1. Ti6CoSe2 (space group P-62m): SevenNet-l3i5 (machine-learned potential) elastic constant C44 54.59 GPa, Poisson's ratio (Hill average) 0.350, longitudinal speed of sound in a polycrystal 4.888 km/s, transverse speed of sound in a polycrystal 2.348 km/s, elastic Debye temperature 315.1 K
2. TaTe<sub>4</sub>I (space group P-1, #2), 2D sheet, thickness of 2 layers: TASK ionization potential 5.2 eV
3. La<sub>2</sub>PdSi<sub>3</sub> (space group Fmmm, #69), neutral missing palladium atom, supercell of 24 atoms: r²SCAN density of states within about 0.4 eV of the Fermi level 0.451 states/eV per atom
4. NiBaO3 (space group P63mc), Be_Ni, 1 out of 6: SOGGA (remark: doubtful: it includes the strain energy of another functional's geometry) substitution energy -0.6 eV
5. FrK2CrO4 (space group I-42m), (100) surface, 9.6 Å film: HSE06 ionization potential 4.2 eV
6. InAlSe2 (space group R3m), (11-20) surface, 3.7 Å film: HSE06 calculated band gap 1.4 eV
7. Sc2HfIr9 (space group P4/mmm): HSE06 density of states within about 0.4 eV of the Fermi level 0.667 states/eV per atom
8. Mg<sub>3</sub>TiRh<sub>4</sub> (space group P4/mmm, #123), iron dopant on a rhodium site, 1-in-16 replacement: PBEsol density of states within about 0.4 eV of the Fermi level 0.474 states/eV per atom, spin polarisation near the Fermi level -23.69 %, net spin moment of the cell 2.469 μB, largest spin moment on one atom 2.415 μB
9. CsLi<sub>2</sub>Sb (space group Pmmn, #59), (100) surface, 19.1 Å thick: r2SCAN-L ionization potential 3.4 eV
10. CsHSe (space group R3m, #160), (11-20) surface, 14.0 Å thick: HLE17 ionization potential 5.5 eV
11. LiIn<sub>2</sub>BiS<sub>2</sub> (space group I-4m2, #119): optB88-vdW volume 28 Å³/atom
12. Ca<sub>2</sub>ZnGa<sub>4</sub>Al<sub>3</sub> (space group P-4m2, #115), neutral missing gallium atom (site 3 of 3), supercell of 30 atoms: r²SCAN density of states within about 0.4 eV of the Fermi level 0.254 states/eV per atom